Computed values

Calculations on triclinic I6InK3O18 [No. 2] with r2SCAN yield a mean Bader basin volume (K) of 19.5 Å³, a mean Bader basin volume (In) of 11.8 Å³, a mean Bader basin volume (I) of 16.4 Å³ and a mean Bader basin volume (O) of 16.5 Å³.